DFT results

1. NbS3-HP [P2_1/m]: r²SCAN+rVV10 K_0 47 GPa
2. hexagonal N6 W5 (10-11) [P6_3/mcm]: r²SCAN work function φ 4.56 eV